DFT results

We ran r2SCAN on r2SCAN+rVV10 geometries on a surface Zn atom (bonded to 3 O, and to O of the adsorbate; 1.2 Å below the adsorbate-free surface's top heavy atom; one of 2 alike) beside reacted acetic acid (split into C2H3O2 (on Zn) and H (on F)) on fluorinated wurtzite ZnO(0001), with 5.6 bridging F per nm² (coverage 0.92 per nm²) (remark: the slab has an unscreened polarization field; other products may be lower) and found that its ground-state q$_{Bader}$(Zn) is 1.35 e and its Bader atomic charge q(Zn) in the core-hole final state, hole charge counted is 1.94 e.